amorphous GeO2, reaction Ge-O + HCl → Ge-Cl + H-O of one molecule with one Ge-O bond, at one 1.75 Å bond picked as typical, with the attacked Ge bonded to 4 O, and the leaving O to 2 Ge at an angle of 126° to the bond, in the product by r2SCAN+rVV10 (remark: a learned potential made the glass) → Ge–O distance (attacked atom to leaving atom) 3.14 Å, distance of the molecule's chlorine atom from the attacked germanium atom 2.13 Å, distance of the transferred hydrogen atom from the molecule's chlorine atom 3.22 Å, r(leaving O···transferred H) 0.97 Å